Compound  Space group  Case  Theory  Remark  Result
α-aluminium oxide  -  magnesium atom occupying an aluminum lattice site, charge +1, spin 1, about C1 symmetry, nucleus: O with 3 Al at 1.84 to 1.92 Å and 1 Mg at 1.96 Å, 4.25 Å from the atom with the most spin  hybrid DFT (HSE06)  the sign means little, as η is near 1  ¹⁷O nuclear quadrupole coupling e²Qq/h 1.90 MHz; asymmetry parameter η 0.96
Si:Hf0.5Zr0.5O2 in the antipolar Pbca phase, 6.25 cation% Si  -  Hf15Zr15Si2O64 SQS supercell, one configuration, matched to the polar phase's (001) plane at +2% biaxial strain, own lowest-energy orientation  r²SCAN+rVV10  -  average Bader charge of Si 3.27 e; average Bader charge of Hf 2.73 e; average Bader charge of Zr 2.69 e; average Bader charge of O -1.37 e
Al(CH3)3Cl adsorbed on Cu(111)  -  -  RPBE//rev-vdW-DF2  the same calculation in rev-vdW-DF2 missed its lab check  reaction energy to form it from solid aluminum and gaseous CH4, HCl and H2 1.66 eV
cleavage of the Si–Si bond in the Si cluster model Si(SiH3)(OH)2-SiH3 by aqueous H2F3⁻  -  plus 3 explicit H2O, etchant conc. 1 M, proceeding associatively  ωB97M-V/SMD//B3LYP-D4  this method missed its lab check  Gibbs free energy barrier at 25 °C (largest rise from the reactants or any preceding minimum) 48.4 kJ/mol; decadic logarithm of the Eyring–Polanyi rate per bond in s⁻¹ at 25 °C with etchant at 1 mol dm⁻³ 4.3; per-bond log_10(k_TST/L mol⁻¹ s⁻¹) at 25 °C in the dilute limit 4.3
CHNH(ads) → HCN(ads) + H(ads) on the Ni(111) surface  -  -  rev-vdW-DF2  this method missed its lab check  activation barrier relative to the adsorbed reactant 1.19 eV
amorphous multicomponent oxide with In, Ga and Zn cations in a mole ratio of 1:1:4  -  O atom (bonded to 4 Zn at 1.89 to 2.08 Å), pristine, quenched model 2  r²SCAN with semicore states  such values missed their lab check; a learned potential made the glass  ¹⁷O QCC (C_Q) -1.00 MHz
reaction Rh(cod)(Cp)* → Rh(cyclo[CCHCHCHCH])(cod)* + H* on Rh(211)  -  cod: 1,5-cyclooctadiene  optB88-vdW//rev-vdW-DF2  this method puts whole depositions too far uphill  energy change of the surface reaction, each species adsorbed on its own -1.06 eV
CH3CHCH(ads) → CH3CCH(ads) + H(ads) on TiN(100) with mixed N/Ti termination  -  -  RPBE//rev-vdW-DF2  not checked against measurements  energy change of the surface reaction, each species adsorbed on its own 1.54 eV
hexagonal cadmium(II) sulfide  -  carbon atom occupying a sulfur lattice site  DD-RSH-CAM  -  300 K emission peak width (FWHM) for capture of a VBM hole by the -1 charge state 0.42 eV
isolated neutral Al–Nb diatomic system  -  lowest-energy electronic solution found  scalar-relativistic r²SCAN  -  energy gap between the two lowest electronic configurations found at 2 Å 0.06 eV; energy gap between the two lowest electronic configurations found at 2.2 Å 0.34 eV; energy gap between the two lowest electronic configurations found at 2.4 Å 0.54 eV
gas-phase ligand exchange Ru(CH3)Cp(CO)2 + Si2H6 → RuHCp(CO)2 + CH3SiH2SiH3  -  -  ωB97M-V//ωB97X-D3(BJ)  -  transmission coefficient κ (Eckart tunneling, highest TS, 100 °C) 1; transmission coefficient κ (Eckart tunneling, highest TS, 200 °C) 1; transmission coefficient κ (Eckart tunneling, highest TS, 300 °C) 1; transmission coefficient κ (Eckart tunneling, highest TS, 400 °C) 1
single Rh adatom at a square-microfacet (A-type) step on the Ru(0001) surface  -  -  r²SCAN+rVV10  this method missed its lab check on metal adatoms; the slab's magnetism may be an artefact  step-foot adsorption energy, E_ads = E(slab+atom) − E(slab) − E(atom) -6.024 eV
an extra Ru atom in amorphous Ta3N5  -  charge +4, Fermi level at mid-gap, mean over cells' lowest sites  r²SCAN+rVV10 on r²SCAN geometries  not checked against measurements; a learned potential made the glass; the glass settled further in some cells  solution energy with bulk ruthenium as the reference state 0.08 eV; solution energy relative to an isolated Ru atom -6.59 eV
an isolated pair of neutral As and Tl atoms  -  lowest electronic state found, spin-unrestricted  scalar-relativistic r²SCAN  -  Nα − Nβ at R = 1.5 Å 0.00; Nα − Nβ at R = 1.6 Å 0.00; Nα − Nβ at R = 1.8 Å 0.00; Nα − Nβ at R = 2 Å 0.00; Nα − Nβ at R = 2.2 Å 2; Nα − Nβ at R = 2.4 Å 2
a-InGaZnO4  -  O atom (neighbours Zn at 1.98 Å (which has 4 O), In at 2.19 Å (6 O), In at 2.23 Å (5 O), In at 2.24 Å (6 O); 2.63 Å from the defect) at an O vacancy holding one H (charge +1; as H on metal; the missing O was bonded to 2 In and 2 Zn; nearest metals Zn at 1.9 Å, In at 2.0 Å, In at 2.4 Å, Zn at 2.5 Å and Zn at 3.8 Å)  LAK ΔSCF on r²SCAN geometries  not checked against measurements; a learned potential made the glass; without the cell's charged background, about 0.2 eV higher per unit of positive charge  O 1s XPS binding energy shift vs. the mean over O atoms in the defect-free film -0.14 eV
nickel monosilicide  Pnma, #62  free-standing (010) slab, 0.67 nm thick,, 4 atomic planes, ordered array of 3.5 O adatoms per nm² on the upper surface, at 300 K, current flow in the [001] direction  PBEsol on rescaled r²SCAN geometries  not checked against measurements  Sharvin conductance per unit width 2.76 G₀/nm; ballistic conductance per unit cross-sectional area 0.321 ×10¹⁵ S/m²; ballistic conductance per unit area relative to bulk 0.629; electrical conductivity normalized to the bulk value for the same constant relaxation time 0.279; fraction of the adsorbate-free film's ballistic conductance along the same lattice direction 0.661
hydroxyl-covered monoclinic ZrO2(-111) with a bridging OH density of 4.5 × 10¹⁴ cm⁻²  -  surface Zr atom (bonded to 6 O, and to N of the adsorbate; 1.7 Å below the adsorbate-free surface's top heavy atom) beside the adsorbed product of the step OH* + aniline → NHPh* + H2O, adsorbate coverage of 0.75 per nm²  r²SCAN ΔSCF on r²SCAN+rVV10 geometries  its lab check passed, but had no case like this; the product may have lower forms; less sure for a transition metal in a compound  ΔBE(Zr 3d5/2) vs. the substrate peak -0.34 eV; Zr 3d5/2 initial-state shift vs. the substrate line -0.29 eV; core-hole screening contribution to the Zr 3d5/2 BE shift relative to the substrate signal -0.05 eV
TiO2:Er (rutile, 2 Er_Ti + 1 V_O in 16 f.u.)  -  most stable configuration found, fully relaxed cell, P1 symmetry, parent rutile axes a ≤ b, monodomain response at 0 K and fixed strain  DFT (PBEsol)  the same calculation in r2SCAN+rVV10 missed its lab check; the rutile cell can't hold a distortion that may lower it; the cell is polar, so this may be a frozen ferroelectric's response; undoped rutile TiO2 comes out much too soft  ⟨εs⟩ 90.8; static relative permittivity along the a axis 68.7; static dielectric constant along b 64.0; static dielectric constant along c 140
amorphous In-Ga oxide (In:Ga = 1:5)  -  Ga atom (bonded to 4 O; 3.25 Å from the defect) at an O vacancy holding two H (charge 0; as two H on metals; the missing O was bonded to 3 Ga; nearest metals Ga at 2.0 Å, Ga at 2.0 Å, Ga at 2.5 Å, Ga at 3.2 Å and Ga at 3.6 Å)  DFT (r2SCAN)  such values missed their lab check; a learned potential made the glass  ⁷¹Ga NMR quadrupolar coupling parameter C_Q 13.9 MHz; electric field gradient asymmetry parameter 0.19
amorphous multicomponent oxide with In, Ga and Zn cations in a mole ratio of 1:1:2  -  O atom (bonded to 1 In and 2 Zn; 3.35 Å from the defect) at interstitial H (charge -1; as a hydroxyl; nearest metals Zn at 2.5 Å, In at 2.6 Å, Zn at 2.6 Å, Zn at 2.9 Å and Zn at 3.0 Å)  LAK on r²SCAN geometries  such values missed their lab check; a learned potential made the glass; it may ionize in a larger cell; metals trap two of the electrons, and in HSE06 such forms are almost never as stable as charge +1; includes a lasting rearrangement of the glass  ¹⁷O QCC (C_Q) -3.18 MHz
As dangling bond (backed by one Al, one Ga and one In) with added Cl near the interface of Al2O3 on As-terminated In0.5Ga0.5As(001)  -  site in In0.5Ga0.5As, distance to interface 2 = 0.8 Å, lower (001) face with As termination, next to Al2O3  hybrid DFT (HSE06)  one site in one model; the passivant doesn't stay bonded at the defect; the defect moves or rebonds away from this site; this method missed its lab check  isotropic part of the 75As hyperfine tensor at the atom with the largest spin, charge state -1 49.8 MHz
gaseous WH4  -  name: tungsten tetrahydride  ωB97M-V//ωB97X-D3(BJ)  -  ΔE for cation relaxation from the neutral equilibrium structure -0.06 eV; anion relaxation energy (E_relaxed − E_neutral geometry) -0.34 eV
δ-ZnCl2(100) surface  -  reaction Zn(py)* + 2 Cl* → Zn vacancy + ZnCl2(py)(g) (py = pyridine) at a top Zn atom (originally bonded to 4 Cl), 1.82 nm² surface cell  RPBE//r²SCAN+rVV10  not checked against measurements  energy cost of releasing the etch product from the surface into the gas phase 0.54 eV
dimolybdenum nitride  I4_1/amd, #141  freestanding [100]-oriented nanowire, 0.8 nm in diameter,, 18 atoms/cell, cell formula Mo12N6, 300 K, I ∥ wire axis  RPBE on rescaled r²SCAN geometries  not checked against measurements; partly reconstructed from the ideal cut  conductance in the ballistic limit 4.32 G₀; ballistic conductance per unit cross-sectional area 0.652 ×10¹⁵ S/m²; ballistic conductance per unit area relative to bulk 0.706; electrical conductivity normalized to the bulk value for the same constant relaxation time 0.801